Computed values

Q: What does optB88-vdW//rev-vdW-DF2 give for the dissociation step *CCHCCHCHCC → *CHCCHCHCC + *C on the (10-11) facet of Ru (remark: not checked against measurements)?
A: The reaction energy for separately adsorbed reactants and products is -0.55 eV.

Q: What does rev-vdW-DF2 give for the reaction Co(iPr-amd)* → Co(CH3CH(CH2)NC(CH3)NCH(CH3)CH3)* + H* on Co/Si-terminated CoSi(100) (iPr-amd: N,N'-diisopropylacetamidinate)?
A: The breaking C-H bond distance at the TS is 1.66 angstrom, the TS imaginary mode frequency with a frozen slab (absolute value) is 851 1/cm, the net QTAIM charge on the adsorbate in the transition state is -0.57 e and the zero-point energy contribution to the forward activation barrier is -0.19 eV.

Q: What does harmonic transition-state theory on RPBE//rev-vdW-DF2 give for the reaction HCl* + O* → OH* + Cl* on Co/Si-terminated CoSi2(110)?
A: The log₁₀(k_−1/s⁻¹), reverse step, per site with θ = 1 for each reacting adsorbate, T = 300 °C is 10.5.

Task: estimate the r2SCAN on r2SCAN+rVV10 geometries result for a P atom (bonded to 3 F and Pt; one of 4 alike) of gaseous tetrakis(trifluorophosphine)platinum (Pt(PF3)4) (isolated molecular species).
Answer: Bader charge on P in the ground state 2.54 e and Bader charge on P in the core-hole state, including the charge of the hole 2.33 e

Q: What does RPBE-D3//r2SCAN+rVV10 give for TiCl4 adsorbed on hydroxylated wurtzite ZnO(10-10), with 3.0 terminal OH, 3.0 bridging OH and 3.0 H2O per nm² (coverage 0.75 per nm², intact) (remark: not checked against measurements; partly dissociated, with a bond stretched by over 18%; a bond of the surface opens)?
A: The electronic adsorption energy ΔE_ads, exothermic negative is -1.67 eV.

Task: estimate the r2SCAN+rVV10 on r2SCAN geometries result for a single Ca impurity atom in fluorosilicate glass (FSG) (SiOF) with 7% F (charge state q = +1, electron chemical potential at midgap, average over the cells' most stable sites) (remark: not checked against measurements; the glass is a bond-switching model; charge or spin leaves the guest in some cells).
Answer: formation energy with μ_Ca = E(bulk Ca) -0.98 eV and solution energy relative to an isolated Ca atom -3.22 eV

Task: estimate the transition-state theory on optB88-vdW//r2SCAN+rVV10 result for the reaction Ru(tmm)(CO)3 → Ru(tmm)(CO)2* + CO* (Ru(tmm)(CO)3 = tricarbonyl(trimethylenemethane)ruthenium) at a full inhibitor layer of 1,2,4-triazole (bound by triazole → C2H2N3* + ½ H2; 5.6 per nm²) on pristine TiN(100) (1.78 nm² slab cell, gas phase at 10 Pa) (remark: not checked against measurements; from a constrained structure, not a true saddle; the final products' energy is unknown; with estimated vibrations).
Answer: log10 of the net rate per site in s⁻¹ at 150 °C, for this reaction in the absence of competing ones -43.7, log10 of the net rate per site in s⁻¹ at 250 °C, for this reaction in the absence of competing ones -35.8 and log10 of the net rate per site in s⁻¹ at 350 °C, for this reaction in the absence of competing ones -30.4

Task: estimate the r2SCAN ΔSCF on HSE06 geometries result for an O atom (bonded to 1 Si at 1.53 Å; 0.0 Å from the defect's centre; 5.4 Å into the amorphous SiO2 from the interface) at an O dangling bond (backed by one Si) (charge -1; 5.5 Å into the amorphous SiO2 from the interface) in a stack of SiO2 on Si0.75Ge0.25(001) pseudomorphic to Si (remark: atoms' shifts narrowly missed their lab check; one small model of the interface; the alloy is an ordered stand-in).
Answer: ΔE_B(O 1s) referenced to the average line position inside the a-SiO2 layer without the defect -5.37 eV

Task: estimate the PBE0-D3(BJ) on r2SCAN+rVV10 geometries result for the reaction Hf-O + HF → Hf-F + H-O of one molecule with one Hf-O bond in a-HfO2 (for one 2.08 Å Hf–O bond chosen for its low-energy transition state, attacked Hf coordinated by 6 O, leaving O by 3 Hf, Hf–O–Hf angles 106° and 147° to that bond) (remark: the same calculation in r2SCAN+rVV10 missed its lab check on reaction energies; a learned potential made the glass; other bonds change too; the search is unsure in glasses with a metal; the molecule falls apart with no barrier; the attacked bond doesn't fully break).
Answer: energy of the product minus that of the free molecule plus the empty glass -1.00 eV

Q: What does r2SCAN+rVV10 give for Si2Cl6 adsorbed on amorphous InGaZnO4 with 6.9 OH per nm² (coverage 0.86 per nm², intact) (remark: one small patch, and a learned potential made the glass; the surface is metastable, as it has a lower form; at best metastable, as a reacted form is lower in r2SCAN+rVV10; a bond of the surface opens)?
A: The surface deformation energy is 4.16 eV, the deformation energy of the adsorbate is 3.76 eV, the interaction term of the adsorption energy, with adsorbate and surface in their deformed geometries is -9.57 eV and the E_c^nl contribution to E_ads is -0.83 eV.

Q: What does HSE06+rVV10 on r2SCAN+rVV10 geometries give for Cr single atom + 21.8° 5/7 tilt GB (N-N bonds) in free-standing h-BN monolayer (remark: not checked against measurements)?
A: The activation energy for penetration of the sheet from its lowest-energy site is 2.56 eV.

Q: What does r2SCAN + Boltzmann transport give for Os2Al3-type Ru2Al3(110) with random on-lattice roughness from 0.5 ML of self-adatoms (average of 2 samples, 155 Å² surface supercell) (remark: this method missed its lab check on pure metals)?
A: The diffusivity of surface scattering, 1 - p (0 if perfectly specular) is 0.811, the direction-averaged (ρ − ρ_bulk)·d per surface of a thick film is 41.32 μΩ cm nm, the thickness-normalised excess resistivity Δρ·d for one surface of a thick film, current in the [1-10] direction is 26.22 μΩ cm nm and the thickness-normalised excess resistivity Δρ·d for one surface of a thick film, current in the [001] direction is 56.42 μΩ cm nm.

Q: What does r2SCAN with HSE06 band edges + a polaron self-interaction correction give for substitutional Ba on the Al site in AlN (remark: this method missed its lab check on levels)?
A: The ZPL (e⁻ capture at q = 0) is 3.74 eV, the relaxation energy for electron capture in charge state 0 is 0.74 eV, the average phonon energy ⟨ħω⟩ for electron trapping at a defect of charge 0 is 70 meV, the HR factor S, lower limit (e⁻ capture, charge state 0) is 10.6, the classical ΔE_b for nonradiative electron capture at charge 0 is 3.01 eV and the 300 K emission peak width (FWHM) for capture of a CBM electron by the 0 charge state is 0.58 eV.

Task: estimate the RPBE//rev-vdW-DF2 result for AlCl2I/Al3Sc(111) with mixed Al/Sc termination (remark: the same calculation in rev-vdW-DF2 missed its lab check on binding energies; some starts fell apart, so it may be short-lived).
Answer: harmonic Gibbs free energy of adsorption at 10 Pa and 200 °C 0.10 eV, harmonic Gibbs free energy of adsorption at 10 Pa and 300 °C 0.35 eV and harmonic Gibbs free energy of adsorption at 10 Pa and 400 °C 0.61 eV

Task: estimate the r2SCAN ΔSCF on HSE06 geometries result for an O atom (bonded to 2 Si at 1.60 to 1.62 Å with an angle of 159°; 2.1 Å from the defect's centre; 2.5 Å into the amorphous SiO2 from the interface) at an O vacancy (charge 0; 0.4 Å into the amorphous SiO2 from the interface) in a stack of SiO2 on InGaZnO4 (both amorphous, model 2) (remark: atoms' shifts narrowly missed their lab check; one small model of the interface; includes a wider rearrangement of the stack; includes this model's interface dipole).
Answer: ΔE_B(O 1s) referenced to the average line position inside the a-InGaZnO4 layer without the defect 1.60 eV

Task: estimate the rev-vdW-DF2//r2SCAN+rVV10 result for AlMe2Cl adsorbed on amorphous SiO2 with 2.1 OSiMe3 and 2.1 OH per nm² (associative (non-dissociative) adsorption at 0.69 nm⁻²) (remark: not checked against measurements; distant slab atoms move, so it may depend on the cell's size; one small patch, and a learned potential made the glass; the surface is metastable, as it has a lower form).
Answer: adsorption energy referenced to half a gas-phase [AlMe2Cl]2 molecule -0.53 eV